First-principles data

r2SCAN+rVV10 gives Sn-doped SrZrO3 perovskite (2 Sn replacing Zr per 8 f.u.) (one SQS realization, zero-stress geometry, s.g. P21/m) (remark: not checked against measurements) an effective coordination number of Sn of 6, a largest displacement of Sn from its ideal site of 0.00 Å, a mean bond length of Zr of 2.092 Å, a shortest bond of Zr of 2.085 Å, an effective coordination number of Zr of 6 and a largest displacement of Zr from its ideal site of 0.00 Å.

r2SCAN+rVV10 predicts that HfO2 + 6.25 at.% Sn (cation basis), orthorhombic Pbca, antipolar (in-plane lattice fixed to the polar phase's (111) plane at +2% biaxial strain, most stable orientation of this phase, one Hf30Sn2O64 special quasirandom structure) has an effective coordination number of Sn of 6.8, a mean bond length of Sn of 2.145 Å, an effective coordination number of Hf of 6.8, a mean bond length of Hf of 2.150 Å, an effective coordination number of O of 3.5 and a mean bond length of O of 2.148 Å.